First-principles data

compound, system, theory, remark, result
amorphous In-Zn-O with In:Zn = 2:1, "In atom (neighbours O at 2.04, 2.11, 2.21 and 2.36 Å; H at 1.82 Å; nearest metal Zn at 3.10 Å; 1.82 Å from the defect) at interstitial H (charge -1; as H on metal; nearest metals In at 1.8 Å, In at 2.1 Å, In at 2.7 Å, Zn at 3.1 Å and Zn at 3.4 Å)", DFT-r2SCAN, "such values missed their lab check, which had only other elements; a learned potential made the glass; usually not the lowest form at this charge", quadrupole coupling C_Q of ¹¹⁵In -374 MHz; field-gradient asymmetry η 0.31
glassy InGaZnO4, "In atom (bonded to 6 O; 3.83 Å from the defect) at an O vacancy holding one H (charge +1; as H on metal; the missing O was bonded to 1 In, 1 Ga and 2 Zn; nearest metals Ga at 2.0 Å, Zn at 2.2 Å, Zn at 2.4 Å, In at 3.0 Å and Ga at 3.1 Å)", HSE06 on r2SCAN geometries, "such values missed their lab check, which had only other elements; a learned potential made the glass", quadrupole coupling C_Q of ¹¹⁵In 169 MHz
amorphous In-Ga-Zn oxide (In:Ga:Zn = 2:3:1), "In atom (bonded to 6 O; 2.45 Å from the defect) at interstitial H (charge +1; as a hydroxyl; nearest metals Ga at 2.4 Å, In at 2.4 Å, Zn at 2.5 Å, Ga at 2.6 Å and Ga at 2.9 Å)", DFT-r2SCAN, "such values missed their lab check, which had only other elements; a learned potential made the glass", quadrupole coupling C_Q of ¹¹⁵In -176 MHz; field-gradient asymmetry η 0.27
amorphous In-Ga-O with In:Ga = 3:1, "In atom (bonded to 6 O; 3.45 Å from the defect) at interstitial H (charge +1; as a hydroxyl; nearest metals In at 2.4 Å, Ga at 2.6 Å, In at 2.7 Å, In at 2.9 Å and Ga at 3.2 Å)", DFT-r2SCAN, "such values missed their lab check, which had only other elements; a learned potential made the glass", quadrupole coupling C_Q of ¹¹⁵In 155 MHz; field-gradient asymmetry η 0.14
amorphous In-Ga-Zn oxide (In:Ga:Zn = 3:1:2), "In atom (bonded to 6 O; 3.28 Å from the defect) at an O vacancy (charge +2; the missing O was bonded to 2 In and 1 Ga; nearest metals In at 2.2 Å, In at 2.5 Å, Ga at 3.0 Å, Ga at 3.1 Å and In at 3.3 Å)", DFT-r2SCAN, "such values missed their lab check, which had only other elements; a learned potential made the glass; includes a lasting rearrangement of the glass", quadrupole coupling C_Q of ¹¹⁵In 252 MHz; field-gradient asymmetry η 0.72
amorphous indium gallium zinc oxide with an atomic ratio of In:Ga:Zn = 10:1:1, "In atom (bonded to 6 O; 2.84 Å from the defect) at interstitial H (charge -1; as a hydroxyl; nearest metals In at 2.6 Å, Ga at 2.7 Å, In at 2.7 Å, In at 2.7 Å and In at 2.8 Å)", DFT-r2SCAN, "such values missed their lab check, which had only other elements; a learned potential made the glass; it may ionize in a larger cell; metals trap two of the electrons, and in HSE06 such forms are almost never as stable as charge +1", quadrupole coupling C_Q of ¹¹⁵In 228 MHz; field-gradient asymmetry η 0.74
amorphous indium gallium zinc oxide with an atomic ratio of In:Ga:Zn = 1:3:2, "In atom (bonded to 5 O; 2.98 Å from the defect) at interstitial H (charge +1; as a hydroxyl; nearest metals Ga at 2.4 Å, Zn at 2.5 Å, Ga at 2.9 Å, In at 3.0 Å and In at 3.0 Å)", LAK on r2SCAN geometries, "such values missed their lab check, which had only other elements; a learned potential made the glass", quadrupole coupling C_Q of ¹¹⁵In 222 MHz
amorphous In-Ga-Zn oxide (In:Ga:Zn = 4:1:1), "In atom (bonded to 5 O; 3.34 Å from the defect) at interstitial H (charge -1; as H on metal; nearest metals Zn at 1.7 Å, Ga at 1.7 Å, Zn at 2.3 Å, Zn at 2.7 Å and Ga at 3.1 Å)", LAK on r2SCAN geometries, "such values missed their lab check, which had only other elements; a learned potential made the glass; usually not the lowest form at this charge", quadrupole coupling C_Q of ¹¹⁵In -209 MHz
amorphous In2O3, "In atom (bonded to 5 O; to 6 O without the defect; 2.71 Å from the defect) at interstitial H (charge -1; as a hydroxyl; nearest metals In at 2.6 Å, In at 2.7 Å, In at 2.8 Å, In at 2.8 Å and In at 3.1 Å)", HSE06 on r2SCAN geometries, "such values missed their lab check, which had only other elements; a learned potential made the glass; it may ionize in a larger cell; metals trap two of the electrons, and in HSE06 such forms are almost never as stable as charge +1; includes a lasting rearrangement of the glass", quadrupole coupling C_Q of ¹¹⁵In 375 MHz
amorphous indium gallium zinc oxide with an atomic ratio of In:Ga:Zn = 2:2:1, "In atom (bonded to 6 O; 2.70 Å from the defect) at interstitial H (charge +1; as a hydroxyl; nearest metals In at 2.5 Å, In at 2.7 Å, In at 2.7 Å, In at 2.7 Å and Zn at 2.7 Å)", DFT-r2SCAN, "such values missed their lab check, which had only other elements; a learned potential made the glass; includes a lasting rearrangement of the glass", quadrupole coupling C_Q of ¹¹⁵In -154 MHz; field-gradient asymmetry η 0.64
amorphous In-Ga oxide (In:Ga = 1:5), "In atom (bonded to 5 O at 2.09 to 2.15 Å), defect-free, quenched sample 1", DFT-r2SCAN, "such values missed their lab check, which had only other elements; a learned potential made the glass", quadrupole coupling C_Q of ¹¹⁵In 125 MHz; field-gradient asymmetry η 0.52
amorphous In-Ga-O with In:Ga = 1:2, "In atom (bonded to 4 O and 1 H; to 6 O without the defect; 2.00 Å from the defect) at an O vacancy holding two H (charge 0; as two H on metals; the missing O was bonded to 1 In and 2 Ga; nearest metals Ga at 1.9 Å, In at 2.4 Å, In at 3.1 Å, Ga at 3.3 Å and Ga at 3.4 Å)", LAK on r2SCAN geometries, "such values missed their lab check, which had only other elements; a learned potential made the glass; includes a lasting rearrangement of the glass", quadrupole coupling C_Q of ¹¹⁵In -313 MHz